DFT results

compound	symmetry	functional	result
orthorhombic Co₄W₂NbZrTa₄	No. 38	PET-OMAD-S (machine-learned potential)	wavenumber of the lowest-lying optical phonon at the Brillouin zone centre (negative if imaginary) 86.49 cm-1
rhombohedral GaTi₂B₆	No. 166	WC	density of states within about 0.2 eV of the Fermi energy 0.199 states/eV per atom